Calculated properties

* Hf3NbS8, sheet: PET-MAD-S 1.6 (machine-learned potential) (remark: doubtful: the cell and its end members may not have kept one structure) mixing energy relative to isostructural HfS2 and NbS2 sheets 11.37 meV/atom